DFT results

We ran r2SCAN on a Ni$_{\mathrm{Cu}}$[0] center in NiCu$_{2}$ in I4/mmm, #139 (periodic cell with 27 atoms) and found that its density of electronic states g(E) within roughly 0.4 eV on either side of the Fermi level is 0.741 states/eV per atom.

When a C$_{\mathrm{N}}$ center (next to 6 Nb) in Nb$_{3}$VN$_{4}$ in P-6m2, #187 (x_C = 25%) is calculated with LAK, the density of electronic states g(E) within roughly 0.4 eV on either side of the Fermi level is 0.326 states/eV per atom.

We ran PBEsol on a V$_{\mathrm{Ti}}$[0] center in B2 TiRu (periodic cell with 32 atoms) and found that its density of electronic states g(E) within roughly 0.4 eV on either side of the Fermi level is 0.383 states/eV per atom.

When a V$_{\mathrm{W}}$[0] center in NbWS$_{2}$Te$_{2}$ in P-6m2, #187 (periodic cell with 24 atoms) is calculated with rev-vdW-DF2, the density of electronic states g(E) within roughly 0.4 eV on either side of the Fermi level is 0.575 states/eV per atom.

We ran PBE on an Au$_{\mathrm{Ni}}$ center in Ni2In-type MnNiGe (x_Au = 16.7%) and found that its density of electronic states g(E) within roughly 0.4 eV on either side of the Fermi level is 0.670 states/eV per atom, its spin polarization P close to the Fermi level is -16.72 %, its net spin magnetic moment per cell is 18.05 Bohr magnetons and its largest atomic spin magnetic moment is 2.917 Bohr magnetons.

When TaWSe$_{2}$Te$_{2}$ in P3m1, #156 is calculated with rev-vdW-DF2, the density of electronic states g(E) within roughly 0.4 eV on either side of the Fermi level is 0.428 states/eV per atom.

We ran WC on a neutral P vacancy in CaCuP in P63/mmc (24-atom cell) and found that its density of electronic states g(E) within roughly 0.4 eV on either side of the Fermi level is 0.331 states/eV per atom.

We ran PW91 on a F$_{\mathrm{H}}$ center in fluorite-type lutetium dihydride (1-in-16 replacement) and found that its density of electronic states g(E) within roughly 0.4 eV on either side of the Fermi level is 0.210 states/eV per atom.

When a P$_{\mathrm{Ge}}$ center in Si$_{2}$GeSn in P3m1, #156 (1-in-9 replacement) is calculated with PBEsol, the density of electronic states g(E) within roughly 0.4 eV on either side of the Fermi level is 0.177 states/eV per atom.

When a Sb$_{\mathrm{Si}}$ center (site 2 of 2) in NbSiC$_{2}$ in Cm, #8 (12.5% Sb-doped, at a (11-20) biaxial strain of +1.2% (ordered structure's axes)) is calculated with PBE, the density of electronic states g(E) within roughly 0.4 eV on either side of the Fermi level is 0.318 states/eV per atom.

We ran PBEsol on a Mg$_{\mathrm{Bi}}$ center in NaYBi in I4/mmm, #139 (x_Mg = 25%) and found that its density of electronic states g(E) within roughly 0.4 eV on either side of the Fermi level is 0.639 states/eV per atom.

We ran rev-vdW-DF2 on oxygen-site nitrogen (site 6 of 8) in W2TiMoO8 in Cm, No. 8 (12.5% N) and found that its density of electronic states g(E) within roughly 0.4 eV on either side of the Fermi level is 0.198 states/eV per atom.

When TaNbN2 in Pmm2 is calculated with LDA (VWN), the density of electronic states g(E) within roughly 0.4 eV on either side of the Fermi level is 0.098 states/eV per atom.

We ran PBE on a Ni$_{\mathrm{i}}$[0] center in fcc nickel (periodic cell with 27 atoms) and found that its density of electronic states g(E) within roughly 0.4 eV on either side of the Fermi level is 1.514 states/eV per atom and its largest atomic spin magnetic moment is 0.675 Bohr magnetons.

When TaWN$_{2}$ in P-6m2, #187 is calculated with PW91, the density of electronic states g(E) within roughly 0.4 eV on either side of the Fermi level is 0.386 states/eV per atom.

When TaWS$_{3}$Te in P3m1, #156 is calculated with LDA (remark: doubtful), the density of electronic states g(E) within roughly 0.4 eV on either side of the Fermi level is 0.388 states/eV per atom.

We ran PBEsol on a Hf$_{\mathrm{Sr}}$ center in SrAg$_{2}$ in Imma, #74 (1-in-8 replacement) and found that its density of electronic states g(E) within roughly 0.4 eV on either side of the Fermi level is 0.525 states/eV per atom.

When PdPtGe in Pm, #6 is calculated with r2SCAN, the density of electronic states g(E) within roughly 0.4 eV on either side of the Fermi level is 0.213 states/eV per atom.

We ran r2SCAN on a Cu$_{\mathrm{Al}}$[0] center (next to 8 Al, 1 Cu and 5 Ni) in Ni$_{2}$CuAl$_{3}$ in P4mm, #99 (periodic cell with 24 atoms) and found that its density of electronic states g(E) within roughly 0.4 eV on either side of the Fermi level is 0.343 states/eV per atom.

When a V$_{\mathrm{W}}$[0] center (site 2 of 2) in tungsten mononitride in P6$_{3}$/mmc, #194 (periodic cell with 32 atoms) is calculated with r2SCAN, the density of electronic states g(E) within roughly 0.4 eV on either side of the Fermi level is 0.296 states/eV per atom.

We ran revPBE on a sheet of MoReS4 (under +1.6% of biaxial strain in its plane) and found that its density of electronic states g(E) within roughly 0.4 eV on either side of the Fermi level is 0.455 states/eV per atom.

When a V$_{\mathrm{Al}}$[0] center (site 2 of 7) in Al$_{13}$Os$_{4}$ in P-1, #2 (periodic cell with 34 atoms) is calculated with PBE, the density of electronic states g(E) within roughly 0.4 eV on either side of the Fermi level is 0.292 states/eV per atom.

We ran r2SCAN on Th2Sn3Bi3 in R-3m and found that its density of electronic states g(E) within roughly 0.4 eV on either side of the Fermi level is 0.557 states/eV per atom.

When a Si$_{\mathrm{Al}}$ center in Sc$_{2}$Al in P6$_{3}$/mmc, #194 (1-in-12 replacement) is calculated with PBEsol, the density of electronic states g(E) within roughly 0.4 eV on either side of the Fermi level is 1.129 states/eV per atom.

We ran revPBE+D3(BJ) on C substituting for As (4-fold site) in RbCd4As3 in R-3m (16.7% C) (remark: doubtful) and found that its density of electronic states g(E) within roughly 0.4 eV on either side of the Fermi level is 0.209 states/eV per atom.

When TaZrTe$_{2}$S$_{2}$ in P2/m, #10 is calculated with vdW-DF-cx, the density of electronic states g(E) within roughly 0.4 eV on either side of the Fermi level is 0.473 states/eV per atom and the enthalpy of mixing ΔH$_{mix}$ from the P2/m end members TaZrS$_{4}$ and TaZrTe$_{4}$ is 15.55 meV atom⁻¹.

We ran PBEsol on a V$_{\mathrm{Si}}$[0] center in Co$_{2}$HfSi$_{2}$ in I4/mmm, #139 (periodic cell with 25 atoms) and found that its density of electronic states g(E) within roughly 0.4 eV on either side of the Fermi level is 0.686 states/eV per atom.

We ran rVV10 on Cl substituting for Se in PdTeSe in P3m1 (1 in 9) and found that its density of electronic states g(E) within roughly 0.4 eV on either side of the Fermi level is 0.427 states/eV per atom.

When Au$_{2}$InGa$_{2}$ in P6$_{3}$/mmc, #194 is calculated with PBE, the density of electronic states g(E) within roughly 0.4 eV on either side of the Fermi level is 0.372 states/eV per atom.

We ran PBE on NbC in Immm and found that its density of electronic states g(E) within roughly 0.4 eV on either side of the Fermi level is 0.379 states/eV per atom.

We ran r2SCAN on PdCo$_{3}$ in P-6m2, #187 and found that its density of electronic states g(E) within roughly 0.4 eV on either side of the Fermi level is 0.751 states/eV per atom, its spin polarization P close to the Fermi level is -65.14 % and its largest atomic spin magnetic moment is 1.977 Bohr magnetons.

When PtHgIn in P4$_{2}$/mmc, #131 is calculated with r2SCAN (remark: doubtful: the k-mesh, or the interpolation on it, may be too coarse), the density of electronic states g(E) within roughly 0.4 eV on either side of the Fermi level is 0.394 states/eV per atom.